tetragonal Sr2IrPt3Al4 intermetallic (P-4m2), neutral Sr vacancy (V_Sr), periodic cell with 30 atoms | r2SCAN+SOC | density of states within about 0.4 eV of the Fermi energy: 0.375 states/eV per atom
tetragonal Ca6AuAg intermetallic (I4/mmm) | rMS-RPBEl | density of states within about 0.4 eV of the Fermi energy: 0.843 states/eV per atom
cubic yttrium vanadium oxide (Y2V2O7) (Fd-3m), Fe dopant on a vanadium site (Fe_V), substituted fraction x = 1/8 | HSE06 (remark: doubtful: the run may have ended in a false, metastable or unconverged electronic or spin state) | density of states within about 0.4 eV of the Fermi energy: 0.094 states/eV per atom | spin polarization near E_F: 100 %
Cs2PbPdCl6 (Fm-3m), neutral Cl vacancy, 40-atom cell | r2SCAN | density of states within about 0.4 eV of the Fermi energy: 0.333 states/eV per atom
Fe5Co6Ge (Immm), neutral Fe vacancy (site 1 of 3), 24-atom cell | r2SCAN | density of states within about 0.4 eV of the Fermi energy: 0.412 states/eV per atom | spin polarization near E_F: -19.72 % | total magnetization of the cell: 44.31 μ_B | maximum site-projected spin moment: 3.052 μ_B
orthorhombic Ni10Au2In3Co intermetallic (Pmmm) | HSE06 | density of states within about 0.4 eV of the Fermi energy: 0.272 states/eV per atom | spin polarization near E_F: -13.48 % | maximum site-projected spin moment: 2.385 μ_B
trigonal barium niobium titanium oxide (Ba3Nb2TiO9) (P-3m1) | HSE06 | density of states within about 0.4 eV of the Fermi energy: 0.215 states/eV per atom
tetragonal Nb4NiGa intermetallic (P4/mcc), neutral Nb vacancy (V_Nb), periodic cell with 24 atoms | r2SCAN | density of states within about 0.4 eV of the Fermi energy: 0.864 states/eV per atom